First-principles data

amorphous Si23.9Ti7.1Li4.6O64.3
functional: r2SCAN with HSE06's shift
remark: a learned potential made the glass
calculated optical gap E_opt from Tauc extrapolation: 4.76 eV
refractive index n at λ = 633 nm: 1.612